Computed values

DFT-r2SCAN gives AlIn3Sr (I4mm) a mean Bader charge (Sr) of 1.41 e, a mean Bader charge (In) of -0.62 e and a mean Bader charge (Al) of 0.44 e. DFT-r2SCAN predicts that AlAu2Ba6 (Immm) has a mean Bader charge (Ba) of 0.88 e, a mean Bader charge (Au) of -1.51 e and a mean Bader charge (Al) of -1.98 e. DFT-r2SCAN predicts that Cu2Ge2Mg2Sr (R-3m) has a mean Bader charge (Sr) of 1.39 e, a mean Bader charge (Mg) of 1.55 e, a mean Bader charge (Cu) of -0.58 e and a mean Bader charge (Ge) of -1.66 e. DFT-r2SCAN predicts that K10PbHf3Mo12O48 (R-3) has a mean Bader charge (K) of 0.90 e, a mean Bader charge (Pb) of 1.55 e, a mean Bader charge (Hf) of 2.78 e, a mean Bader charge (Mo) of 2.71 e and a mean Bader charge (O) of -1.07 e. DFT-r2SCAN predicts that FeRh3 (Cmmm) has a mean Bader charge (Fe) of 0.71 e and a mean Bader charge (Rh) of -0.24 e. DFT-r2SCAN predicts that ZrNiPdAl5 (I4mm) has a mean Bader charge (Zr) of 0.85 e, a mean Bader charge (Ni) of -1.73 e, a mean Bader charge (Pd) of -2.62 e and a mean Bader charge (Al) of 0.70 e. r2SCAN+rVV10 gives IPoY (Pmmn) a mean Bader charge (Y) of 1.86 e, a mean Bader charge (Po) of -1.18 e and a mean Bader charge (I) of -0.68 e. DFT-r2SCAN gives Fe6GaB2 (Immm) a mean Bader charge (Fe) of 0.27 e, a mean Bader charge (Ga) of -0.11 e and a mean Bader charge (B) of -0.74 e.